DFT results

When orthorhombic Ba2ZnSi3 (space group Fmmm) is calculated with r2SCAN, the occupation n_5p per Ba atom is 6.0, the occupied Ba 5p band center relative to the Fermi level is -13.82 eV, the occupation n_3d per Zn atom is 10, the occupied Zn 3d band center relative to the Fermi level is -7.84 eV, the occupation n_3p per Si atom is 3.6 and the occupied Si 3p band center relative to the Fermi level is -3.03 eV.
When rhombohedral AgTe2Se (space group R3m) is calculated with r2SCAN+rVV10, the Ag 4d contribution to N(EF) in states per eV per Ag atom is 0.053, the Te 5s contribution to N(EF) in states per eV per Te atom is 0.029, the Te 5p contribution to N(EF) in states per eV per Te atom is 0.83 and the Se 4p contribution to N(EF) in states per eV per Se atom is 0.57.
When Li2MgPd2In2 (space group R-3m) is calculated with r2SCAN, the average Bader volume per Li atom is 3.8 Å^3, the average Bader volume per Mg atom is 6.1 Å^3, the average Bader volume per Pd atom is 26.4 Å^3 and the average Bader volume per In atom is 26.3 Å^3.
We ran r2SCAN on tetragonal Cu2MgMnS4 (space group I-42m) and found that its bulk modulus K is 71 GPa.